Formula	Symmetry	Functional	Result
calcium magnesium selenide Ca4MgSe5	R-3m, No. 166	DFT-PBEsol	elastic constant C13 34.83 GPa; elastic constant C33 93.87 GPa; elastic constant C44 40.70 GPa; Poisson's ratio (Hill average) 0.237; longitudinal speed of sound in a polycrystal 5.028 km/s; transverse speed of sound in a polycrystal 2.953 km/s
AgHfPd2	P4/mmm	DFT-PBEsol	elastic constant C13 112.7 GPa; elastic constant C33 277.1 GPa; elastic constant C44 68.69 GPa; Drude plasma energy (mean over directions) 4.830 eV; Drude plasma energy (in the basal plane) 5.171 eV; Drude plasma energy (along c) 4.063 eV